First-principles data

crystal; case; theory; remark; result
Sn_Ga-H complex near the a-HfO₂/a-InGaZnO₄ interface; depth in a-InGaZnO₄ = 1.2 Å, relative to interface 1; DFT (r2SCAN); "one site in one model; includes a wider rearrangement of the stack; an unsure charge correction; not checked against measurements"; energy of reaction for passivation, atoms referenced to H₂ molecules, Fermi energy at midgap of a-InGaZnO₄ (negative = exothermic) -1.62 eV
O dangling bond (backed by one Al and one H) with added H near the interface of amorphous Al2O3 on monolayer WSe2; depth in a-Al₂O₃ = 1.9 Å, relative to interface 2; HISS; "one site in one model; includes a wider rearrangement of the stack; a lower structure may be missing; not checked against measurements"; reaction energy for passivation exchanging atoms with gas-phase H₂, Fermi level at mid-gap of monolayer WSe₂, exothermic negative -0.73 eV
near-interface H-decorated N_C defect in the polar-face SiO₂/4H-SiC stack; distance from interface 1 3.9 Å, within 4H-SiC, (0001) Si-face in contact with SiO₂; hybrid DFT (HSE06); "one site in one model; the passivant doesn't stay bonded at the defect; not checked against measurements"; ΔE_pass (molecular H₂ reference, EF at 4H-SiC midgap, negative if exothermic) 1.65 eV
Mg on Ga's site with added H near the interface of Al2O3 on Al0.25Ga0.75N(0001); d = 3.5 Å into Al₀.₂₅Ga₀.₇₅N, interface 1: Ga-polar Al₀.₂₅Ga₀.₇₅N(0001)/Al₂O₃; HISS; "one site in one model; its depth differs with its charge; not checked against measurements"; ΔE(passivation) with H₂ molecules as the source or sink of atoms, for εF at midgap in Al₀.₂₅Ga₀.₇₅N (negative values exothermic) -0.38 eV
O-vacancy–2H complex near the interface of an amorphous HfO₂ overlayer on monolayer MoS₂; depth in a-HfO₂ = 1.1 Å, relative to interface 1; HSE06+D3(BJ); "one site in one model; the defect moves or rebonds away from this site; a lower structure may be missing; the passivant doesn't stay bonded at the defect; not checked against measurements"; reaction energy for passivation exchanging atoms with gas-phase H₂, Fermi level at mid-gap of monolayer MoS₂, exothermic negative -2.03 eV
In on Si's site with added H near the interface of Si3N4 on Si(001); 3.9 Å into the Si from interface 1; HISS; "one site in one model; not checked against measurements"; passivation reaction energy referenced to molecular H₂ (EF at Si mid-gap, negative = exothermic) -0.67 eV
defect complex of an oxygen vacancy and an added hydrogen atom near the a-SiO₂/a-InGaZnO₄ heterointerface (model 2); depth in a-InGaZnO₄ = 6.6 Å, relative to interface 1; HISS; "one site in one model; the defect moves or rebonds away from this site; a lower structure may be missing; the passivant doesn't stay bonded at the defect; an unsure charge correction; its depth differs with its charge; not checked against measurements"; energy of reaction for passivation, atoms referenced to H₂ molecules, Fermi energy at midgap of a-InGaZnO₄ (negative = exothermic) -1.67 eV